Simulation summary

PBEsol gives a neutral Pt vacancy (site 4 of 5) in TiFePt14 (P4/mmm) (32-atom cell, from the pure elements) a formation energy of 1.48 eV.
optPBE-vdW predicts that Sr₂Cu₂HfSe₅(010) (C2/m, monoclinic) (4.0 Å thick film) (remark: doubtful: it includes the strain energy of another functional's geometry) has a surface energy γ of 0.48 J m-2.
SG4 predicts that the neutral silver self-interstitial (Agᵢ) in Au₉AgIn₂ (P4/mmm, tetragonal) (24-atom simulation cell, with respect to the elemental phases) (remark: doubtful: it includes the strain energy of another functional's geometry) has a formation energy of 3.14 eV.
HSE06 predicts that NaGeP(112̄0) (P6₃mc, hexagonal) (10.9 Å thick film) has a calculated minimum direct energy gap of 1.133 eV.